Computed values

We ran DLPNO-CCSD(T)/CBS//B3LYP-D4 plus ωB97M-V/SMD solvation on the aqueous cleavage of the Si-Si bond of Si(OH)3-SiH2CH3 (a cluster model of carbon-doped silicon) by OH⁻ (3 additional explicit water molecules, 1 M etchant, associative mechanism) (remark: this method missed its lab check; the change with temperature is unreliable; B3LYP-D4 and ωB97M-V disagree, so the saddle may be misplaced) and found that its log10 k (Eyring, per bond, k in s⁻¹, 80 °C, 1 M etchant) is 4.8. When a Si dangling bond (backed by one Ge, one O and one Si) near the interface of HfO2/SiO2 on Si0.75Ge0.25(001) strained to Si (0.6 Å into the Si0.75Ge0.25 from interface 1, the upper (001) face of Si0.75Ge0.25 against SiO2, total charge 0, reaction: Si• + H2 → Si-H + H) is calculated with RPBE (remark: one path at one site in one model; the released atom ends up bonded, not free; the same calculation in HSE06 missed its lab check), the barrier for the forward reaction is 0.77 eV.